| compound | symmetry | case | method | remark | ionization potential [eV] |
|---|---|---|---|---|---|
| SnZrSSe<sub>3</sub> | Pm | 2D form, 1 layer thick | DFT-LDA | doubtful | 6.2 |